Formula & System & Theory & Remark & Result \\
\hline
F at the coincidence interface of Ru(0001) with TiN(001) & substituting on the most compressed Ru site, one solute atom per 1.01 nm², matched at 16:11 surface cells, rotated by 4.3°, TiN strained by 3.1% and -0.2% & r2SCAN & not checked against measurements; an idealized interface, with no sites tried inside the TiN & segregation energy from a substitutional site in bulk Ru (negative if bound) -1.20 eV \\
silver at the Σ7 (0001) twist grain boundary in hexagonal close-packed ruthenium & 1 solute atom per 1.33 nm² & PBEsol & the same calculation in r2SCAN missed its lab check & segregation energy from a substitutional site in bulk Ru (negative if bound) (most stable site) -0.72 eV \\